Formula; Method; Remark; Result
gas-phase ligand-exchange reaction HfI4 + Si2H6 → HfHI3 + SiH3SiH2I; ωB97M-V//ωB97X-D3(BJ); not checked against measurements; "enthalpy change of the reaction at 298 K 105.0 kJ/mol; reaction free energy ΔG at 100 °C and 1 bar 90.6 kJ/mol; reaction free energy ΔG at 200 °C and 1 bar 86.2 kJ/mol; reaction free energy ΔG at 300 °C and 1 bar 81.7 kJ/mol; reaction free energy ΔG at 400 °C and 1 bar 77.0 kJ/mol"
gas-phase reaction CH3N(CH3)CHO → HN(CH3)2 + CO; rev-vdW-DF2//PBE0-D3(BJ); not checked against measurements; reaction enthalpy Δ_rH at T = 298 K 105.9 kJ/mol